{"compound": "GeSi", "space_group": "P1, no. 1", "system": "Vac(Si)^× defect (site 4 of 7), in the germanium-rich limit, using a cell of 28 atoms", "method": "r2SCAN", "E_f [eV]": 3.24}
{"compound": "Ca2Ni3RhSb4", "space_group": "C222, no. 21", "system": "Pd(Ni) defect (4-fold site), 1-in-9 replacement", "method": "r2SCAN", "remark": "doubtful: the k-mesh, or the interpolation on it, may be too coarse", "a-axis lattice constant [Å]": 6.303, "lattice parameter b [Å]": 6.351}
{"compound": "Y3Au2Zn", "system": "(110) film, about 13 Å thick", "method": "optPBE-vdW", "work function φ [eV]": 3.61}
{"compound": "In2S4Se", "space_group": "C2/m, no. 12", "method": "LDA", "remark": "doubtful: it includes the strain energy of another functional's geometry", "E_form [eV/atom]": -0.44}
{"compound": "NbPtGe", "space_group": "P21/m", "method": "r2SCAN", "atomic volume [A^3/atom]": 16.1}
{"compound": "Al2Ga3N2P2Sb", "space_group": "Cm, no. 8", "method": "HSE06", "near-Fermi-level density of states (DOS, window half-width ≈ 0.4 eV) [states/eV per atom]": 0.071}
{"compound": "BaGdO3", "space_group": "R-3c", "method": "HSE06", "near-Fermi-level density of states (DOS, window half-width ≈ 0.2 eV) [states/eV per atom]": 0.140, "spin polarization around the Fermi energy [%]": 100, "largest atomic spin magnetic moment [Bohr magnetons]": 6.791}
{"compound": "Au (gold)", "space_group": "Im-3m, no. 229", "system": "Ge(Au) defect, 1-in-32 replacement", "method": "r2SCAN", "a-axis lattice constant [Å]": 3.277, "avg. dopant–NN distance (8 neighbors) [Å]": 2.775, "change in average atomic volume [%]": -0.133}
{"compound": "NbRu3Si2", "space_group": "P4/mmm, no. 123", "system": "Nb(Ru)^× defect (13-fold site), supercell of 24 atoms", "method": "r2SCAN", "mean outward relaxation of the nearest neighbours around the defect [Å]": 0.036, "maximum host-atom displacement [Å]": 0.103}
{"compound": "AgAu5In4Sb4", "space_group": "P-1, no. 2", "method": "PBEsol", "atomic volume [A^3/atom]": 23.5}
{"compound": "Co3La2Ru(10-10) surface", "space_group": "P63/mmc, no. 194", "system": "8.9-Å-thick slab", "method": "PBEsol+DMFT", "largest long-lived d-shell local moment in the paramagnetic state [Bohr magnetons]": 0.903, "max. instantaneous d moment [Bohr magnetons]": 1.621, "mass enhancement m*/m": 1.929}
{"compound": "CoMo2RuTa4", "space_group": "R-3m, no. 166", "method": "HSE06", "near-Fermi-level density of states (DOS, window half-width ≈ 0.4 eV) [states/eV per atom]": 0.289, "spin polarization around the Fermi energy [%]": 23.72, "largest atomic spin magnetic moment [Bohr magnetons]": 1.837}
{"compound": "AuInPd3", "space_group": "Cmcm, no. 63", "method": "GAM", "near-Fermi-level density of states (DOS, window half-width ≈ 0.2 eV) [states/eV per atom]": 0.410}
{"compound": "NbPd5Zn", "space_group": "P4/mmm, no. 123", "system": "Li(Zn) defect, 1-in-4 replacement", "method": "HISS", "near-Fermi-level density of states (DOS, window half-width ≈ 0.4 eV) [states/eV per atom]": 0.191}
{"compound": "CaTiIr2Ge", "space_group": "I-4m2", "system": "(100) surface, 6.0 Å film", "method": "PET-OMAD-S (machine-learned potential)", "surface energy σ [J/m2]": 1.46}
{"compound": "Co2La6Pd(11-20) surface", "space_group": "P-31m, no. 162", "system": "7.0-Å-thick slab", "method": "HSE12s", "remark": "doubtful: it includes the strain energy of another functional's geometry", "surface energy σ [J/m2]": 0.80}